DFT results

Crystal & Symmetry & System & Theory & Remark & Result \\
\hline
ScGa7N8 & Cm & Eu on Sc's site & r2SCAN with HSE06 band edges & - & zero phonon line (electron capture at charge +1) 2.82 eV; relaxation energy (electron capture at charge +1) 0.26 eV; mean phonon energy (electron capture at charge +1) 75 meV; classical barrier to nonradiative capture (electron capture at charge +1) 6.42 eV; emission peak if radiative (electron capture at charge +1) 2.56 eV; emission width at 300 K (electron capture at charge +1) 0.34 eV \\
(100)-oriented CGa$_{2}$OSc$_{6}$ surface & P4/mmm & top layer Sc$_{4}$CO, then Sc$_{2}$Ga$_{2}$ and, on the other side, top layer Sc$_{2}$Ga$_{2}$, then Sc$_{4}$CO & DFT-r2SCAN & - & mean surface energy 1.39 J/m²; mean tensile surface stress averaged over directions 1.7 N/m \\
wurtzite GaN & P63mc & Mg on Ga's site next to a vacancy of N & DFT-r2SCAN & - & binding energy (positive if they attract) (Mg_Ga(-1) + v_N(+3) → Mg_Ga–v_N(+2)) 1.54 eV; binding energy (positive if they attract) (Mg_Ga(-1) + v_N(+1) → Mg_Ga–v_N(0)) 0.83 eV \\
(100)-oriented BrNdS surface & P2$_{1}$/c & top layer Br, then Nd, from the bulk band edges & r2SCAN+rVV10 & 4f levels left out & electron affinity 3.69 eV \\
GeSc$_{2}$Te$_{4}$ & C2/m & germanium monovacancy (VGe) & r2SCAN+rVV10 with HSE06 band edges & - & transition level above valence band (0/-1) 0.00 eV; transition level below conduction band (0/-1) 0.80 eV; transition level above valence band (-1/-2) 0.02 eV; transition level below conduction band (-1/-2) 0.78 eV \\
CuScS2 & P3m1 & interstitial S & r2SCAN with HSE06 band edges & further charges may be stable & transition level above valence band (0/-2) 1.63 eV; transition level below conduction band (0/-2) 0.26 eV \\
Hg3Se2Cl2 & I213 & F on Se's site & DFT-HSE06 & - & transition level above valence band (+1/-1) 2.14 eV; transition level below conduction band (+1/-1) 0.75 eV \\
(111)-oriented CrMnO$_{6}$Y$_{2}$ surface & P2$_{1}$/c & top layer O, then 2 O, O and O, from the bulk band edges & DFT-HSE06 & - & electron affinity 3.69 eV \\
BaMo$_{3}$O$_{10}$ & P2$_{1}$/c & interstitial barium (Ba$_\text{i}$) & r2SCAN with HSE06 band edges & further charges may be stable & zero phonon line (hole capture at charge +1) 2.75 eV; relaxation energy (hole capture at charge +1) 0.65 eV; mean phonon energy (hole capture at charge +1) 86 meV; classical barrier to nonradiative capture (hole capture at charge +1) 1.69 eV; emission peak if radiative (hole capture at charge +1) 2.10 eV; emission width at 300 K (hole capture at charge +1) 0.58 eV \\
Bi2TeO6 & Cmce & Bi vacancy & r2SCAN with HSE06 band edges & further charges may be stable; By its imaginary polar vibration the perfect crystal would distort at 0 K, and these numbers are for the undistorted form & transition level above valence band (+2/+1) 0.97 eV; transition level below conduction band (+2/+1) 1.87 eV; transition level above valence band (+1/-3) 1.24 eV; transition level below conduction band (+1/-3) 1.60 eV \\
tetragonal Si$_{3}$W$_{5}$ & - & isolated Pt solute atom & DFT-r2SCAN & it replaces Si; with a chemical potential of -0.47 eV for the replaced atom & heat of solution from its element -0.26 eV \\
A-La$_{2}$O$_{3}$ & - & nitrogen atom occupying an oxygen lattice site neighboring a nitrogen atom occupying an oxygen lattice site (NO–NO) & DFT-HSE06 & N_O–N_O(+4) may not be converged; the host may rearrange around N_O(+2); a level of N_O–N_O may be missing & binding energy (positive if they attract) (N_O(+2) + N_O(+2) → N_O–N_O(+4)) 3.74 eV \\
O$_{6}$Sc$_{2}$W & P4$_{2}$/mnm & holmium atom occupying a scandium lattice site (HoSc), at the chemical potential limit most favorable to the defect & r2SCAN with HSE06 band edges & - & formation energy with Fermi level at valence band top (charge 0) 0.77 eV \\
Y3Ag2Al7 & R-3m & dilute Si solute & DFT-r2SCAN & it replaces Al; with a chemical potential of -0.44 eV for the replaced atom & heat of solution from its element -0.17 eV \\
cubic CaF$_{2}$ & - & lanthanum atom occupying a calcium lattice site neighboring a calcium monovacancy (LaCa–VCa) & DFT-HSE06 & at or just beyond a band edge in HSE06 & transition level above valence band (-1/-2) 9.50 eV; transition level below conduction band (-1/-2) -0.04 eV \\
(001)-oriented NiP$_{5}$Ti$_{2}$ surface & Pnma & top layer P, then P and Ti & DFT-r2SCAN & - & surface energy 1.47 J/m2 \\